compound  space group  system  functional  result
monoclinic ZnCdGe$_2$O$_6$  P2$_1$/c, No. 14  -  DFT-r2SCAN  electron band mass 0.30 m₀
tetragonal Tc$_2$LaP$_2$  I4/mmm, No. 139  -  DFT-r2SCAN  formation energy per atom -1.0 eV/atom
CsCl-type ThTe  -  -  DFT-r2SCAN  net magnetic moment μ 0.0 μB per atom
orthorhombic Sc$_2$MgS$_4$  Imma, No. 74  -  DFT-r2SCAN  electron band mass 0.59 m₀
monoclinic BaBO$_3$H  P2$_1$/c, No. 14  -  HSE06, on the structure from r2SCAN  high-frequency dielectric constant (HSE06) 2.88
orthorhombic Ni$_5$Te$_4$  Pmm2, No. 25  wavelength: 633, thickness: 10  DFT-r2SCAN  minimum ħω_p over polarizations 2.22 eV; E$_p$,mid/E$_p$,max of the three principal plasma energies 0.75; reflectance at 633 nm 57 %; plasmonic quality factor −ε$_1$/ε$_2$ at 633 nm 0.44; lightness index L* 76; redness (a*) 4
rhombohedral BiPoI  R$\bar{3}$m, No. 166  -  r2SCAN+rVV10  net magnetic moment μ 0.0 μB per atom
orthorhombic BeOsZr  Pnma, No. 62  wavelength: 450, thickness: 10  DFT-PBEsol  minimum ħω_p over polarizations 2.26 eV; reflectance at 450 nm 57 %; plasmonic quality factor −ε$_1$/ε$_2$ at 450 nm 0.15; lightness index L* 81; redness (a*) 1; CIELAB yellow-blue coordinate b* 2
NaAg4GaO4  I222  -  a learned potential, which relaxed it where DFT didn't  MLIP-optimized volume 17.43 A^3/atom; formation energy ΔE$_f$ predicted by a machine-learned interatomic potential (MLIP) for its own relaxed structure -0.716 eV/atom; E$_{hull}$ (ML potential only, no DFT relaxation) 209 meV/atom
ScP2O6F  I-42d  -  DFT-PBEsol  cell volume per atom 14 A^3/atom
GeTaN3  Cc  temperature: 300, grain: 50  DFT-r2SCAN  LTC in the direction of easiest heat flow at 300 K from the phonon Boltzmann equation at the r2SCAN level 6.02 W m⁻¹ K⁻¹; 300 K lattice thermal conductivity (LTC) in the lowest-κ direction from r2SCAN Boltzmann transport calculations 4.71 W m⁻¹ K⁻¹; anisotropy factor κ$_{lat}$(max)/κ$_{lat}$(min) at T = 300 K from the BTE with the r2SCAN meta-GGA 1.28; Tr(κ$_L$)/3 of the isotopically pure material at 300 K (BTE, r2SCAN functional) 5.22 W m⁻¹ K⁻¹; mean relative phonon linewidth at 300 K (BTE, r2SCAN) 1.6 %; fractional contribution of intermode tunnelling to κ$_{ph}$ at T = 300 K from the phonon Boltzmann equation in r2SCAN 3 %
orthorhombic ordered BiI$_{0.75}$Br$_{0.25}$  Cmc2$_1$, No. 36  -  r2SCAN+rVV10, averaged at 300 K  average effective mass of holes 0.86 m₀
tetragonal TiCeO$_4$  I4$_1$/amd, No. 141  -  DFT-HSE06  computed bandgap energy 3.4 eV
tetragonal TiAg$_2$Cs$_2$S$_4$  P4$_2$/mcm, No. 132  -  r2SCAN+rVV10  300 K lattice thermal conductivity (LTC) in the lowest-κ direction from r2SCAN Boltzmann transport calculations 0.72 W m⁻¹ K⁻¹; proportion of κ$_{lat}$ due to interband phonon tunnelling at 300 K (r2SCAN with vdW interactions) 10 %; mean phonon Γ/ω (r2SCAN+vdW, 300 K) 3.9 %; anisotropy factor κ$_{lat}$(max)/κ$_{lat}$(min) at T = 300 K from the BTE with the r2SCAN meta-GGA 1.52; phonon mean free path at 50% cumulative lattice thermal conductivity at 300 K (BTE, r2SCAN) 20.2 nm; Tr(κ$_L$)/3 of the isotopically pure material at 300 K (BTE, r2SCAN functional) 0.97 W m⁻¹ K⁻¹
hexagonal Sn$_3$Sr  P6$_3$/mmc, No. 194  -  DFT-r2SCAN  cell volume per atom 30 A^3/atom
SrRhPdH3  I4mm  -  DFT-PBEsol  mass per unit volume 7.40 g/cc; density of states at the Fermi level 0.43 per eV per atom